First-principles data

Formula	Symmetry	Method	Intensity reflection coefficient at 450 nm [%]	Intensity reflection coefficient at 550 nm [%]	Intensity reflection coefficient at 633 nm [%]	Intensity reflection coefficient at 650 nm [%]
trigonal Hf<sub>2</sub>Ni<sub>6</sub>Ga	P-3m1, trigonal	r²SCAN	56	60	61	62
orthorhombic La<sub>3</sub>ScGe<sub>2</sub>	Immm, orthorhombic	r²SCAN	44	46	51	51
orthorhombic YAuZn<sub>4</sub>	Cmcm, orthorhombic	r²SCAN	58	64	70	72
monoclinic Mg<sub>5</sub>Ag<sub>2</sub>Ga<sub>5</sub>	C2/m, monoclinic	r²SCAN	74	73	71	71
Sr4Pd3Bi8	P-4m2	r2SCAN+rVV10	36	59	66	68
tetragonal Pd<sub>2</sub>ZnAl<sub>3</sub>	P4/mmm, tetragonal	r²SCAN	67	66	64	63
rhombohedral SrZrAs<sub>2</sub>	R3m, rhombohedral	r2SCAN+rVV10	30	28	39	42
Mn5Sb	Cmmm	r²SCAN	46	46	48	48
monoclinic WPt<sub>4</sub>Cu	C2/m, monoclinic	r²SCAN	62	60	63	64
monoclinic Pd<sub>2</sub>Pt<sub>3</sub>Sb<sub>2</sub>	C2/m, monoclinic	r²SCAN	50	55	59	60
monoclinic La<sub>6</sub>MgCo<sub>2</sub>	C2/m, monoclinic	r²SCAN	58	61	60	59
hexagonal SrIn<sub>6</sub>Sn<sub>4</sub>	P-6m2, hexagonal	r²SCAN	75	73	74	74
CaYAg2Ga4	Amm2	r²SCAN	52	56	59	60
BaAgZn2	Pmmn	r²SCAN	49	62	66	67
monoclinic Nd<sub>2</sub>Ni<sub>5</sub>B<sub>4</sub>	C2/m, monoclinic	r²SCAN	46	46	53	54
orthorhombic Hf<sub>2</sub>TiC<sub>3</sub>	Pnma, orthorhombic	r²SCAN	43	44	46	46
tetragonal TiCoPt<sub>6</sub>	P4/mmm, tetragonal	r²SCAN	68	67	64	63
tetragonal BaLaAg<sub>2</sub>	P4/mmm, tetragonal	r²SCAN	42	44	44	43
AuHfN	I4/mmm	r²SCAN	34	42	51	52
tetragonal Mg<sub>8</sub>Al	I4/mmm, tetragonal	r²SCAN	91	91	90	90
tetragonal SrCoSi	P4/nmm, tetragonal	r2SCAN+rVV10	30	41	46	48
monoclinic La<sub>2</sub>CuPN	P2<sub>1</sub>/m, monoclinic	r²SCAN	35	30	31	32
tetragonal BaRhCuSb<sub>2</sub>	P4/nmm, tetragonal	r²SCAN	30	32	41	42
tetragonal Ta<sub>5</sub>Ru<sub>4</sub>Rh	P4/mmm, tetragonal	r²SCAN	54	54	52	52
Ti2NbRh5	Pbam	r²SCAN	57	56	57	57
hexagonal Sc<sub>3</sub>PtIn<sub>3</sub>Ge<sub>2</sub>	P-62m, hexagonal	r²SCAN	53	53	51	51
monoclinic Mg<sub>3</sub>Ag<sub>2</sub>Al<sub>4</sub>	C2/m, monoclinic	r²SCAN	76	72	74	75
cubic ScMnCu<sub>4</sub>	F-43m, cubic	r²SCAN	51	53	58	58
MgPt5Ag2	I4/mmm	r²SCAN	62	65	68	68
orthorhombic MgInBi	Pnma, orthorhombic	r2SCAN+rVV10	59	62	63	63
cubic YIrGa<sub>3</sub>	Pm-3m, cubic	r²SCAN	51	48	49	49
hexagonal LaNiP	P6<sub>3</sub>/mmc, hexagonal	r²SCAN	41	42	41	39